Compound	Case	Theory	Remark	Result
Si-site In near the a-SiO<sub>2</sub>/a-InGaZnO<sub>4</sub> interface	interface 2, depth 5.8 Å into a-SiO<sub>2</sub>, 4 oxygen neighbors	HSE06	one site in one model; involves a charge at which the stack's own anions bond to each other; not converged with the cell's size; this method missed its lab check	E(+1/-1) − E<sub>V</sub>, with E<sub>V</sub> of amorphous SiO<sub>2</sub> 2.30 eV; E<sub>C</sub> − E<sub>t</sub> (+1/-1, a-SiO<sub>2</sub>) 5.17 eV
C_Si defect near the polar-face SiO<sub>2</sub>/4H-SiC interface	depth 2.3 Å in a-SiO<sub>2</sub> from interface 2 with the C face (000-1) of 4H-SiC, site with 4 O neighbours	HSE06	one site in one model; a metastable level; includes a wider rearrangement of the stack; involves a charge that breaks a bond of the interface's own; not converged with the cell's size; this method missed its lab check	E(-1/-2) − E<sub>V</sub>, with E<sub>V</sub> of amorphous SiO<sub>2</sub> 4.75 eV; E<sub>C</sub> − E<sub>t</sub> (-1/-2, a-SiO<sub>2</sub>) 2.72 eV